* gas-phase ion-pair formation e⁻ + HfMeCl2 → HfMeCl⁺ + Cl⁻ + e⁻: B2GP-PLYP-D3(BJ)//ωB97X-D3(BJ) (remark: not checked against measurements) 0 K thermochemical threshold energy 8.65 eV
* ZrO2 in the polar orthorhombic Pca2_1 phase, (101) film at -1% biaxial strain, single domain, axis 1 the long one and 3 along the polarization as counted from fluorite: LDA (remark: not checked against measurements) stiffness coefficient C11 424 GPa, stiffness coefficient C22 388 GPa, stiffness coefficient C33 371 GPa, stiffness coefficient C23 134 GPa, stiffness coefficient C13 137 GPa, stiffness coefficient C12 183 GPa
* Ge, point defect Mn_i, net spin 5 μB at charge +2 and 4 μB at charge +1: r2SCAN generalised configuration coordinate offset ΔQ between the +2 and +1 charge states 1.66 amu^½ Å, largest atom displacement on changing charge state, +2/+1 0.08 Å
* C1 (CaF2-type) NiSi2 with Cu substituted on Si sites at the Σ11 (113)[1-10] symmetric tilt grain boundary, substituting for Si 3.1 Å from the boundary plane, one solute atom per 0.72 nm²: r2SCAN (remark: not checked against measurements) E_seg vs. substitutional solute in bulk NiSi2 (E_seg < 0: segregation favored) 1.13 eV
* β-Ga2O3 (C2/m), Al on Ga's site next to interstitial H, charge +1, at a 6-fold site of Ga, Cs symmetry, local vibrational mode: the highest of 2, mainly a stretch of O-H: r2SCAN v = 0 → 1 transition wavenumber in this mode's one-dimensional anharmonic potential 3429 cm^-1, first-overtone band position including anharmonicity 6671 cm^-1, anharmonic v = 0 → 1 transition wavenumber on deuteration (H → D) 2529 cm^-1, frequency ratio r = ω_H/ωD including anharmonicity 1.356, anharmonic frequency shift relative to the harmonic value -5.0 %
* the reaction CHCCH* → CHC* + CH* on Rh(211): RPBE//rev-vdW-DF2 (remark: not checked against measurements) ΔEr (each adsorbed species calculated separately) -0.56 eV
* subsurface interstitial O under the Ni-terminated δ-Ni2Si(100) surface, axes b < a < c, the most weakly bound atom of an adsorbed layer of 9.6 O atoms/nm² (5 per cell), with the others left on the surface, most stable site 2.15 to 4.3 Å deep: rev-vdW-DF2 wavenumber ν̃ of the lowest of three localised oxygen vibrations in a static lattice 197 cm^-1, middle of the three vibrational frequencies of O (host atoms fixed) 322 cm^-1, largest of the three oxygen vibration frequencies in the rigid-lattice approximation 559 cm^-1
* GaAs(111)B-2×2 free of foreign adsorbates, reaction Al(CH3)3(g) → Al(CH3)2* + CH3* (dissociative adsorption) at two atoms of one trimer (bare As and bare As), 1.66 nm² cell: transition-state theory on r²SCAN+rVV10 (remark: this method missed its lab check on barriers) log10 of the rate in s⁻¹ per unoccupied site for gas-phase reactant at 1 Torr crossing the barrier at 400 °C -6.4, log10 of the rate in s⁻¹ per unoccupied site for gas-phase reactant at 1 Torr crossing the barrier at 550 °C -5.1, log10 of the rate in s⁻¹ per unoccupied site for gas-phase reactant at 1 Torr crossing the barrier at 700 °C -4.2, common logarithm of the rate constant in s⁻¹ for the adsorbed reactant to cross the barrier at 400 °C 1.3, common logarithm of the rate constant in s⁻¹ for the adsorbed reactant to cross the barrier at 550 °C 3.3, common logarithm of the rate constant in s⁻¹ for the adsorbed reactant to cross the barrier at 700 °C 4.7
* GaN (gallium nitride), point defect Si_N: HSE06 distance between Si and its nearest neighbor N in the +5 charge state 1.87 Å, displacement of Si from the lattice site in charge state +5 1.18 Å, distance between Si and its nearest neighbor N in the +3 charge state 1.79 Å, displacement of Si from the lattice site in charge state +3 1.36 Å, distance between Si and its nearest neighbor Ga in the +1 charge state 2.24 Å, displacement of Si from the lattice site in charge state +1 0.12 Å
* La in place of Zr paired with a vacancy of O at the 180° domain wall on (010) in polar orthorhombic (Pca21) ZrO2, with the tetragonal pattern kept and the polar layers in register, charge +1, defect at (0, 0, 0) and (0.25, -0.25, 0.25) of the non-polar parent's cell, 3-fold O site, one defect per 54 Å² of wall, wall moving with oxygen staying in its cation tetrahedron: PBEsol on r²SCAN+rVV10 geometries (remark: not checked against measurements) Eb of the pristine domain wall (same wall area) 0.098 eV
* one Zn atom on free-standing monolayer 1H-MoS2 with two S vacancies, one in each face and as close as they can be, at the transition state for passing through: r²SCAN+rVV10 distance from the sheet's mid-plane 0.00 Å, QTAIM charge of Zn 0.03 e, Hirshfeld spin moment of Zn 0.02 μ_B, total spin magnetic moment 0 μ_B, r_min(Zn–Mo) 2.38 Å, distortion energy of the sheet 4.60 eV
* a shorted capacitor of monoclinic (P21/c) Hf0.5Zr0.5O2 (001) between Ti-ended TiN(111) electrodes, 8 cation planes thick, ordered alloy, clamped to the polar phase's lattice, twofold axis a along the polar phase's long axis, rock-salt TiN strained to fit the film, abrupt single-domain model: RPBE on r²SCAN+rVV10 geometries (remark: the same calculation in HSE06 missed its lab check) interfacial EC − EF (top and bottom average) 0.45 eV, hole barrier height averaged over both interfaces 3.50 eV
* amorphous Si2N2O, reaction Si-N + HBr → Si-Br + H-N of one molecule with one Si-N bond, lowest found in a search over such bonds: rev-vdW-DF2 on r²SCAN+rVV10 geometries (remark: the same calculation in r2SCAN+rVV10 missed its lab check on reaction energies; a learned potential made the glass) reaction energy ΔE referenced to the isolated molecule and the bare glass, negative if favorable -0.69 eV
* P21/c monoclinic phase of Hf0.5Zr0.5O2 with Ba dopants at 3.12% of cation sites and charge-neutralizing O vacancies at 1.56% of sites, clamped to the polar phase's (001) plane at 0% biaxial strain, in its own lowest orientation, one quasi-random Zr16Hf15BaO63 cell: r2SCAN (remark: not checked against measurements) calculated band gap (counting any defect levels) 4.29 eV
* hydroxylated alpha-phase Al2O3 (0001) with 15.3 × 10¹⁴ bridging OH groups per cm², N atom (in NH2; bonded to 2 H, and to O of the surface; accepting an H bond from O) of reacted NH (turned into NH2 (with H from the slab, on O)), coverage 0.73 per nm²: r²SCAN+rVV10 (remark: other products may be lower) bond distance R(N–H) 1.02 Å, adsorbate–substrate bond distance d(N–O) 1.43 Å, d(H···A) of the H-bond accepted from O 2.00 Å, height z (z = 0 at the top heavy atom of the adsorbate-free surface) 1.3 Å
* gas-phase reaction Al(N(CH3)2)2I → AlH(N(CH3)2)I + CH3NCH2: CCSD(T)//PBE0-D3(BJ) (remark: not checked against measurements) molar reaction enthalpy at 298 K 165.1 kJ mol⁻¹